DFT results

Within r²SCAN+rVV10, a surface Ru atom (bonded to 9 Ru, and to Cl of the adsorbate; level with the adsorbate-free surface's top heavy atom; one of 2 alike) beside the adsorbed product of the step BCl3 → BCl2* + Cl* on bare (0001)-oriented ruthenium surface (0.99 nm⁻² coverage) (remark: the product may have lower forms) is found to have a minimum bond distance r_min(Ru–Ru) of 2.58 angstrom, a Ru-Ru bond length (max) of 2.73 angstrom and a Ru–Cl bond length to the adsorbate of 2.47 angstrom.